Crystal & Space group & Case & Functional & Remark & Result \\
\hline
gas-phase protolysis Ni(EtCp)2 + HCl → Ni(EtCp)Cl + EtCpH & - & EtCpH: 1-ethylcyclopentadiene & ωB97X-D3(BJ) & - & Ni-Cl distance (new bond, first product) 2.11 Å; Ni-Cl Mayer BO (bond formed, product 1) 0.99; charge on Ni in the first product from Hirshfeld population analysis 0.25 e; newly formed H–C bond distance in product 2 1.11 Å; Mayer bond order of the new H-C bond in the second product 0.92 \\
isolated slab of 6 cation layers cleaved from bulk Fm-3m fluorite CeO2 parallel to (100) & - & uncapped, biaxial strain: +2% & one-shot HSE06 on r2SCAN+rVV10 orbitals and geometries & not checked against measurements; one-shot gaps come out too wide in this compound; the k-mesh can miss a band edge & EA (average of both surfaces) 3.60 eV; calculated band gap Eg (counting any surface states) 4.1 eV \\
CH3/CoAl(110) adsorption system (Al/Co-terminated, 14.3 Al/nm² preadsorbed) & - & surface cell area 0.91 nm² & RPBE//rev-vdW-DF2 & the same calculation in rev-vdW-DF2 missed its lab check on clean surfaces & surface binding energy of the adsorbate, Eb (negative if bound) -2.54 eV; change in adsorption energy relative to the clean surface (positive = weaker binding) -0.85 eV \\
amorphous gallium zinc oxide with an atomic Ga:Zn ratio of 5:1 & - & O atom (bonded to 2 Ga and 1 Zn; 3.86 Å from the defect) at interstitial H (charge -1; as H on metal; nearest metals Zn at 1.6 Å, Ga at 1.7 Å, Ga at 3.0 Å, Ga at 3.1 Å and Ga at 3.6 Å) & r2SCAN & such values missed their lab check; a learned potential made the glass; usually not the lowest form at this charge & nuclear quadrupole coupling constant C_Q of ¹⁷O 4.05 MHz; quadrupolar asymmetry 0.45 \\
reaction SiH3CH3* → CH3* + SiH3* on Si-terminated tetragonal MoSi2(112) precovered with 6.5 CH3 per nm² & - & surface cell area 1.24 nm² & RPBE//rev-vdW-DF2 & not checked against measurements; the surface itself rearranges; the layer rearranges into a lower form than its reference; the layer rearranges into a higher form than its reference, and a lower one may exist; the layer has a lower arrangement that the search missed; may include a further rebuilding of the surface & reaction energy at infinite separation of the adsorbed species 1.86 eV \\
bare Al(111) surface & - & surface Al atom (bonded to 4 Al, and to Cl and W of the adsorbate; 1.2 Å above the adsorbate-free surface's top heavy atom) beside the adsorbed product of the step WCl4* → WCl3* + Cl* (earlier: WCl5 dissociates at its bond to Cl), surface coverage 0.91 nm⁻² & r2SCAN on r2SCAN+rVV10 geometries & the product may have lower forms & Bader atomic charge q(Al) in the electronic ground state 1.05 e; Bader charge of Al with the core hole (hole charge included) -0.53 e \\
4H-SiC & No. 186 & As(Si)–Sc(Si) complex, 4H polytype, charge +1, spin 1/2, on the hexagonal site of Si and the quasi-cubic site of Si, about Cs symmetry, nucleus: Si with 4 C at 1.87 to 1.89 Å, 4.5 Å from the atom with the most spin, mean of 2 alike & PBEsol on HSE06 geometries & - & Voronoi atomic spin population ρ 0.010 electrons \\
amorphous oxide with a metal composition of In:Ga:Zn = 1:1:2 & - & O atom (bonded to 3 In and 1 Zn; 3.77 Å from the defect) at interstitial H (charge +1; as a hydroxyl; nearest metals Ga at 2.5 Å, Zn at 2.6 Å, Ga at 2.7 Å, In at 2.7 Å and In at 2.8 Å) & HSE06 on r2SCAN geometries & such values missed their lab check; a learned potential made the glass; includes a lasting rearrangement of the glass & nuclear quadrupole coupling constant C_Q of ¹⁷O -2.41 MHz \\
amorphous indium zinc oxide with an atomic In:Zn ratio of 1:2 & - & In atom (bonded to 5 O at 2.07 to 2.20 Å), quenched structure 4, no defects & r2SCAN with semicore states & such values missed their lab check, which had only other elements; a learned potential made the glass & quadrupole coupling constant C_Q of ¹¹⁵In -244 MHz \\
Pt(111)/w-Al0.67Sc0.33N(0001)/Pt(111) capacitor in short circuit & - & 8 cation planes thick, ordered alloy with zigzag chains of the rarer cation, fcc Pt strained to fit the film, abrupt single-domain model, with Ti in place of the metal of the electrode's first plane at its top interface, polarized away from the top interface, at the interface that the polarization points away from & r2SCAN+rVV10 & not checked against measurements; an electrode reconstructed & areal density of N(film)–Ti(electrode) contacts 25.3 per nm²; min. contact length (film N to electrode Ti) 2.11 Å; average N–Ti contact length (N in the film, Ti in the electrode) 2.26 Å; areal density of Al(film)–Ti(electrode) contacts 18.1 per nm²; min. contact length (film Al to electrode Ti) 2.62 Å; average Al–Ti contact length (Al in the film, Ti in the electrode) 2.94 Å \\
reaction of H3O⁺(aq) with the low-k SiOCH model cluster Si(CH3)F2-OSiH3 that hydrolyzes the Si–O bond & - & 3 additional explicit water molecules, 1 M etchant, associative mechanism & PBE0-D3(BJ)/SMD//B3LYP-D4 & this method missed its lab check; probably too high, as the hydronium must stay beside the bond & effective activation Gibbs energy at 25 °C (maximum rise above the lowest preceding minimum, reactants included) 96.3 kJ mol⁻¹; lg(k/s⁻¹) per bond from Eyring theory at 25 °C and c(etchant) = 1 mol/L -4.1 \\
pristine (11-20) facet of AlN & - & neutral Sb atom on N's site, 1.07 nm² supercell & rev-vdW-DF2//r2SCAN+rVV10 & r2SCAN+rVV10 missed its lab check; includes a rearrangement of the surface & segregation energy to the outermost atomic layer referenced to the fifth, negative if favourable -7.26 eV; segregation energy from the fifth atomic layer to the second atomic layer (negative if favourable) -1.66 eV; ΔE_seg from layer 5 to layer 3 (negative = favourable) -0.63 eV; segregation energy from the fifth atomic layer to the fourth atomic layer (negative if favourable) -0.13 eV \\
amorphous indium gallium oxide with an atomic In:Ga ratio of 1:2 & - & In atom (bonded to 6 O; 3.89 Å from the defect) at an O vacancy holding one H (charge -1; as H on metal; the missing O was bonded to 2 In and 1 Ga; nearest metals In at 1.6 Å, Ga at 1.8 Å, In at 2.5 Å, Ga at 3.1 Å and Ga at 3.3 Å) & r2SCAN & such values missed their lab check, which had only other elements; a learned potential made the glass; metals trap two of the electrons, and in HSE06 such forms are almost never as stable as charge +1 & quadrupole coupling constant C_Q of ¹¹⁵In -150 MHz; quadrupolar asymmetry 0.31 \\
oxygen vacancy near the interface of germanium (110) with GeO2 & - & 0.3 Å from interface 1 on the amorphous GeO2 side, bonded to 2 Ge atoms, EF at the valence-band top of Ge, relative to molecular O2 & r2SCAN & one site in one model; the carrier is trapped on other atoms nearby; not checked against measurements & formation energy for a defect charge of -1 4.55 eV \\
aqueous cleavage of the Si-Si bond of SiH2-SiH2 in the ring SiH2(SiH2)4 (a cluster model of amorphous silicon) by water & - & direct reaction in pure water with 3 more waters included explicitly, no intermediate adduct & LC-ωPBE-D3(BJ)/SMD//B3LYP-D4 & this method missed its lab check & effective activation Gibbs energy at 25 °C (maximum rise above the lowest preceding minimum, reactants included) 125.3 kJ mol⁻¹; log10 of the reaction rate per bond in 1/s from the Eyring equation for pure water at 25 °C -9.2 \\
monoclinic HfO2 & - & Ta(Hf)–H(i) complex, charge +1, spin 1/2, about C1 symmetry, nucleus: Hf with 7 O at 2.04 to 2.24 Å, 3.41 Å from the atom with the most spin & DD-PBE0 on HSE06 geometries & this charge is never the stable one & Voronoi atomic spin population ρ 0.004 electrons \\
reactant-side complex (gas-phase protolysis, CoCl2 + HCOOH → Co(HCOO)Cl + HCl) & - & quartet PES & ωB97X-D3(BJ) & - & relative entropy at 298 K and 1 bar (vs. separated reactants) -135.1 J/(mol K); total Hirshfeld charge of the reactant 1 fragment -0.15 e; net spin population on the first reactant fragment 2.94 \\
bare Ge(100), with buckled dimers (p(2×2)) & - & N atom (in C6H18N3Sn; bonded to 2 C and Sn) of reacted Sn(NMe2)4 (split into C6H18N3Sn (on Ge) and C2H6N (on Ge)), coverage 0.78 per nm² & r2SCAN ΔSCF on r2SCAN+rVV10 geometries & not checked against measurements; other products may be lower & ΔEB(N 1s) vs. gas-phase Sn[N(CH3)2]4 (N bonded to 2 C and Sn) -0.75 eV; initial-state contribution to ΔEB(N 1s), referenced to the N site with one Sn and 2 C neighbors in Sn[N(CH3)2]4(g) 0.59 eV; ΔEFS(N 1s) relative to N bonded to 2 C and Sn in gaseous Sn(NMe2)4 -1.34 eV \\
H3PO4-assisted hydrolysis of the Si–Ge bond in the SiGe cluster model Si(OH)3-GeH3 in aqueous solution & - & 3 additional explicit water molecules, 1 M etchant, associative mechanism & ωB97M-V/C-PCM//B3LYP-D4 & this method missed its lab check & product-complex free energy at 25 °C, referenced to the free reactants -60.0 kJ mol⁻¹ \\
zircon-type HfSiO4 & - & B(Si)–V(O) complex, charge 0, spin 1/2, about Cs symmetry, nucleus: Si with 4 O at 1.62 to 1.63 Å, 3.6 Å from the atom with the most spin & DD-PBE0 on HSE06 geometries & - & Voronoi atomic spin population ρ 0.003 electrons \\
reaction Ni(CH3C(O)CHC(CH2)O)* → Ni* + CH3C(O)CHC(CH2)O* on Ni/Si-terminated NiSi(010) (axes b < a < c) & - & - & RPBE//rev-vdW-DF2 & - & activation energy (Ea) relative to the adsorbed reactant state 0.08 eV \\
hexagonal wurtzite Zn0.67Mg0.33O(0001) slab between the Ir-terminated (001) surfaces of two IrAl electrodes shorted together & - & film thickness: 8 cation planes, alloy order: zigzag minority-cation chains, electrodes: CsCl-type IrAl strained to the film, interfaces: abrupt, single domain & PBEsol on r2SCAN+rVV10 geometries & the same calculation in HSE06 missed its lab check; the electrode is strained by up to 6.2%; a band edge is near the Fermi level in r2SCAN+rVV10, so carriers may spill into the film & n-type Schottky barrier with polarisation pointing away from the interface -0.28 eV; electron SBH at the interface on the head side of the polarization vector 0.45 eV; hole injection barrier at the electrode from which the polarization points away 1.89 eV; Φp (P pointing toward the interface) 1.16 eV \\
hydroxylated wurtzite ZnO(0001), with 5.6 bridging OH per nm² & - & surface Zn atom (bonded to 4 O; 1.3 Å below the adsorbate-free surface's top heavy atom; one of 3 alike) beside the adsorbed product of the step O-H* + InEt3 → O-InEt2* + C2H6, coverage 0.92 per nm² & r2SCAN ΔSCF on r2SCAN+rVV10 geometries & its lab check passed, but had no case like this; the slab has an unscreened polarization field; the slab's own field lowers the top's lines by roughly 0.2 eV against the substrate's; its calibration, in a metal, may not carry over; the product may have lower forms & Zn 2p3/2 core ionization energy (relative to the vacuum level of the surface with no adsorbate, calibrated using one experimental peak) 1024.64 eV \\
hydroxylated (-111) face of monoclinic-phase ZrO2 bearing 4.5 bridging OH groups per square nanometer & - & N atom (in C4H11N2Zr; bonded to 2 C and Zr) of the adsorbed product of the step O-Zr(NMe2)3* → O-Zr(NMe2)(NMeCH2)* + HNMe2 (earlier: Zr(NMe2)4 binds at O-H and loses NMe2 as HNMe2), surface coverage 0.75 nm⁻² & HSE06 ΔSCF on r2SCAN+rVV10 geometries & its lab check passed, but had no case like this; the product may have lower forms & N 1s core ionization energy (relative to the vacuum level of the surface with no adsorbate, calibrated using one experimental peak) 401.95 eV \\